When TiTaInC (space group P-6m2) is calculated with HSE06 hybrid DFT, the mean density of states in a window of roughly ±0.2 eV centred on E_F is 0.260 states/eV per atom. We ran vdW-DF2 on MoTiSiC3 (space group P3m1) and found that its mean density of states in a window of roughly ±0.2 eV centred on E_F is 0.524 states/eV per atom. We ran r2SCAN meta-GGA on D022 Ni₃Nb (+1% uniaxial strain parallel to [001]) and found that its mean density of states in a window of roughly ±0.2 eV centred on E_F is 0.397 states/eV per atom, its Fermi velocity averaged over the Fermi surface is 4.206 10⁵ m/s, its energy relative to the unstrained structure is 0.826 meV/atom and its σ_uniaxial (tensile > 0) is 2.189 GPa. When 1T-vanadium diselenide (+2% [0001] uniaxial strain, lateral dimensions fixed) is calculated with AM05+SOC, the mean density of states in a window of roughly ±0.2 eV centred on E_F is 0.612 states/eV per atom, the largest local spin magnetic moment μ_spin is 0.651 Bohr magnetons and the maximum absolute local orbital moment is 0.006 Bohr magnetons. When In₅N₄P (space group R3m) (-2.25% uniaxial strain parallel to [0001]) is calculated with rev-vdW-DF2, the mean density of states in a window of roughly ±0.2 eV centred on E_F is 0.068 states/eV per atom. When GaTiHfC (space group P3̄m1) is calculated with optB88-vdW, the mean density of states in a window of roughly ±0.2 eV centred on E_F is 0.340 states/eV per atom. We ran GGA-PBEsol on InPd₅ (space group R32) (at the lattice parameters of Ag₅In) and found that its mean density of states in a window of roughly ±0.2 eV centred on E_F is 1.058 states/eV per atom, its direction-averaged Drude plasma frequency is 4.159 eV, its bare in-plane plasma frequency ω_p,ab is 4.574 eV, its intraband plasma frequency ω_p (E ∥ c) is 3.171 eV, its ρ × λ (directional average) is 12.21 10⁻¹⁶ Ω m² and its ab-plane ρ × λ is 10.08 10⁻¹⁶ Ω m². We ran HSE06 hybrid DFT on Sn5C2Ge3 (space group R3m) (at 4 GPa) and found that its mean density of states in a window of roughly ±0.2 eV centred on E_F is 0.089 states/eV per atom. We ran TM on AgMoTiHf (space group P4mm) and found that its mean density of states in a window of roughly ±0.2 eV centred on E_F is 0.817 states/eV per atom and its Fermi velocity averaged over the Fermi surface is 3.700 10⁵ m/s. We ran r2SCAN meta-GGA on MoSi2-type AlAu₂ (space group I4/mmm) ((001) plane strained biaxially by -0.5%) and found that its mean density of states in a window of roughly ±0.2 eV centred on E_F is 0.221 states/eV per atom, its Fermi velocity averaged over the Fermi surface is 12.33 10⁵ m/s, its energy relative to the unstrained structure is 0.383 meV/atom and its average in-plane stress (tensile positive) is -0.777 GPa. We ran HISS on AlW (space group Pmma) (at the lattice parameters of WIr) and found that its mean density of states in a window of roughly ±0.2 eV centred on E_F is 0.426 states/eV per atom and its Fermi velocity averaged over the Fermi surface is 6.085 10⁵ m/s. When NbSb₄ (space group C2/c) is calculated with HISS, the mean density of states in a window of roughly ±0.2 eV centred on E_F is 0.349 states/eV per atom. When NiCo₃V₂ (space group Cmmm) (external pressure of 2.5 GPa) is calculated with r2SCAN meta-GGA, the mean density of states in a window of roughly ±0.2 eV centred on E_F is 1.115 states/eV per atom. When V5Pt (space group C2/m) is calculated with HSE06 hybrid DFT (remark: doubtful: the k-mesh, or the interpolation on it, may be too coarse), the mean density of states in a window of roughly ±0.2 eV centred on E_F is 0.463 states/eV per atom. When In3Ni2 (space group Immm) is calculated with r2SCAN meta-GGA, the mean density of states in a window of roughly ±0.2 eV centred on E_F is 0.334 states/eV per atom. When AlCaBa₂ (space group P4/mmm) (at the lattice parameters of Sr₂CaAl) is calculated with PBEsol+SOC, the mean density of states in a window of roughly ±0.2 eV centred on E_F is 0.885 states/eV per atom. When Cd₃Pt₂ (space group P3̄m1) is calculated with r2SCAN+rVV10, the mean density of states in a window of roughly ±0.2 eV centred on E_F is 0.357 states/eV per atom. We ran HSE06 hybrid DFT on Sn₂Sc₂Y₂N (space group I4/mmm) and found that its mean density of states in a window of roughly ±0.2 eV centred on E_F is 0.746 states/eV per atom. When GdTeSe₂O (space group P4/nmm) (sheared by +1.2% between the [100] and [001] axes) is calculated with PBEsol+SOC, the mean density of states in a window of roughly ±0.2 eV centred on E_F is 0.144 states/eV per atom, the largest local spin magnetic moment μ_spin is 6.732 Bohr magnetons and the maximum absolute local orbital moment is 0.022 Bohr magnetons. When RuGe (space group R3̄m) (at the lattice parameters of PtGe) is calculated with TM, the mean density of states in a window of roughly ±0.2 eV centred on E_F is 1.330 states/eV per atom and the Fermi velocity averaged over the Fermi surface is 2.714 10⁵ m/s. When Bi₃Cd₄Cs (space group P4/mmm) is calculated with GGA-PBEsol, the mean density of states in a window of roughly ±0.2 eV centred on E_F is 0.207 states/eV per atom. We ran MVS on Al₂Pd (space group Fm3̄m) and found that its mean density of states in a window of roughly ±0.2 eV centred on E_F is 0.366 states/eV per atom and its Fermi velocity averaged over the Fermi surface is 11.14 10⁵ m/s. When Au₂SbSn (space group Pm) is calculated with HSEsol, the mean density of states in a window of roughly ±0.2 eV centred on E_F is 0.368 states/eV per atom and the Fermi velocity averaged over the Fermi surface is 11.24 10⁵ m/s. We ran HSE06 hybrid DFT on Cu₂Ag₃V (space group P4/mmm) (remark: not the ground state; doubtful) and found that its mean density of states in a window of roughly ±0.2 eV centred on E_F is 0.515 states/eV per atom.